First-principles data

formula  case  method  interatomic distance of the Br-Al bond (adsorbate to substrate) [Å]  interatomic distance of the Br-Ni bond (adsorbate to substrate) [Å]  height relative to the topmost heavy atom of the surface before adsorption [Å]
NiAl(110) (clean surface)  Br atom (bonded to Al and 2 Ni of the surface) of adsorbed atomic Br, at a coverage of 1.08/nm²  r²SCAN+rVV10  2.53  2.55  1.9